According to a mean-field microkinetic model on optB88-vdW//rev-vdW-DF2 (worse than guessing on published processes), Ir growth on Ir(211) by thermal ALD with alternating (EtCp)Ir(cod) and O2 pulses (doses: 10 Pa for 2 s then 100 Pa for 10 s, with 5 s purges, cod: 1,5-cyclooctadiene) (remark: this model missed its lab check; every site acts as a step edge in the model; the precursor already loosens a ligand as it lands; the model has no sink for the precursor's carbon, so any that stays limits growth; crowding rests on a rough rule; near this end, the outcome rests on a by-product's vapour pressure, which is very unsure) has a bottom of the ALD process temperature window, scan of 50–400 °C of 350 °C. At the level of a mean-field microkinetic model on RPBE//rev-vdW-DF2 (worse than guessing on published processes), thermal ALD of Rh on Rh(111) from Rh(CH2CHCH2)(CO)2, then O2, then H2 (doses: 10 Pa for 2 s then 100 Pa for 10 s then 100 Pa for 10 s, with 5 s purges) (remark: this model missed its lab check; depends on steps whose barriers are unknown; the model has no sink for the precursor's carbon, so any that stays limits growth) shows a bottom of the ALD process temperature window, scan of 50–400 °C of 125 °C.